With a search for hops corrected in HSE06 (with a learned potential, which alone relaxed some or all structures), we obtain for ZnMg2O3 (space group P-3m1) (ion: Zn, by: vacancy, directions: 1) a Zn vacancy migration barrier along the lowest-energy path (HSE06) of 1.08 eV.